First-principles data

| compound | space group | case | functional | remark | result |
|---|---|---|---|---|---|
| Zr-Co-Bi compound ZrCoBi | #216 | - | DFT-r2SCAN | - | averaged LO-phonon energy ELO 33 meV |
| Cu-Zn-Ga compound Cu6ZnGa | #187 | - | DFT-r2SCAN | - | superconducting critical temperature Tc at μ* = 0.10 0.00 K; superconducting critical temperature Tc at μ* = 0.16 0.00 K |
| Cu2CdSnSe2S2 | #42 | conduction electrons | r²SCAN + SOC | The undoped crystal's own electrons and holes change the coefficient by 10 μV/K or more up to 10¹⁸ per cm³ at 600 K and up to 10¹⁹ at 900 K, and the second set's often at heavier doping and lower temperature too. Those values hang on the gap, and on giving electrons and holes the same relaxation time. r2SCAN usually makes a gap too narrow. HSE06 gives these bands a gap of 0.82 eV | Seebeck coefficient at 300 K and a carrier concentration of 1e+18 cm⁻³ -181 μV K⁻¹; Seebeck coefficient at 300 K and a carrier concentration of 1e+19 cm⁻³ -67 μV K⁻¹; Seebeck coefficient at 300 K and a carrier concentration of 1e+20 cm⁻³ -27 μV K⁻¹ |
| Ca4BiSbS | #107 | conduction electrons | r²SCAN + SOC | The undoped crystal's own electrons and holes change the coefficient by 10 μV/K or more up to 10¹⁸ per cm³ at 900 K, and the second set's often at heavier doping and lower temperature too. Those values hang on the gap, and on giving electrons and holes the same relaxation time. r2SCAN usually makes a gap too narrow. HSE06 gives these bands a gap of 1.03 eV | maximum PF/τ at 300 K with a Seebeck coefficient of at least 100 μV/K in magnitude 6.9 ×10¹⁰ W/(m K² s) |
| Pr-Au-Bi compound Pr3Au3Bi4 | #220 | 600 K | r²SCAN+rVV10 | - | 3rd-order/2nd-order force ratio in percent for thermal displacements with classical statistics 28; percent of heat-carrying phonon scattering due to four-phonon processes 8; percentage of κ_lat carried by phonon coherences 18 |
| hafnium zirconium sulfide (Hf2ZrS6) | #12 | - | r²SCAN+rVV10 | - | √⟨u²⟩ per Cartesian component for Hf at 298 K 0.101 angstrom; √⟨u²⟩ per Cartesian component for Zr at 298 K 0.109 angstrom; √⟨u²⟩ per Cartesian component for S at 298 K 0.097 angstrom |
| thallium thulium telluride (TlTmTe2) | #166 | - | DFT-HSE06 | - | ion-clamped dielectric constant 8.67; refractive index 2.94; birefringence Δn 0.128; normal-incidence reflectivity from ε∞ 0.243; electronic polarizability 22.8 Å³ per formula unit |
| SbP3O9 | #9 | mobile holes (h⁺) | HSE06 + SOC | The holes are so heavy that they may hop rather than move in bands, which the calculation assumes | Seebeck coefficient at 600 K and a carrier concentration of 1e+18 cm⁻³ 778 μV K⁻¹; Seebeck coefficient at 600 K and a carrier concentration of 1e+19 cm⁻³ 580 μV K⁻¹; Seebeck coefficient at 600 K and a carrier concentration of 1e+20 cm⁻³ 381 μV K⁻¹; Seebeck coefficient at 600 K and a carrier concentration of 1e+21 cm⁻³ 179 μV K⁻¹ |